First-principles data

compound, symmetry, system, functional, median mean free path (MFP) of heat-conducting phonons [nm], median vg of heat-carrying phonons [km s⁻¹], median heat-carrier lifetime [ps]
CaBiRuO6 (calcium bismuth ruthenium oxide), P-31c, at T = 300 K, r2SCAN meta-GGA, 38, 2.5, 15
ZnNiGaO4, C2/c, at 600 K, r²SCAN+U, 64, 3.9, 15
AsOSbSr4, I4mm, at T = 600 K, r²SCAN+rVV10, 12, 2.4, 4.2
Ga2SSe2, Cc, at T = 300 K, r2SCAN meta-GGA, 88, 2.0, 42
NiO6TeZr, P-31c, at T = 600 K, r²SCAN+U, 9.5, 3.1, 3.2
nickel selenite (NiSeO3), Pnma, at T = 300 K, r²SCAN+U, 22, 3.1, 6.6
La2PdO4 (lanthanum palladium oxide), P4/ncc, at T = 300 K, r2SCAN meta-GGA, 72, 2.4, 27
PrYbS3 (praseodymium ytterbium sulfide), Cmcm, at T = 300 K, r2SCAN meta-GGA, 20, 2.1, 10
F3OSb, P212121, at T = 300 K, r2SCAN meta-GGA, 14, 2.1, 6.7
yttrium nitride (YN), P63/mmc, at T = 600 K, r2SCAN meta-GGA, 57, 3.8, 13
CoPtRuO6 (cobalt platinum ruthenium oxide), P-31c, at T = 600 K, r²SCAN+U, 14, 2.7, 4.6
Nb-Pt-Ga compound NbPtGa, F-43m, at T = 600 K, r2SCAN meta-GGA, 38, 2.4, 12